DFT results

Al4InAsSb4 (R3m), [11-20] axis strained uniaxially by +0.75%; DFT-PBEsol; volume: 29.0 Å³/atom
Zn2HgSTe2 (I-4m2); DFT (r2SCAN); volume: 27.4 Å³/atom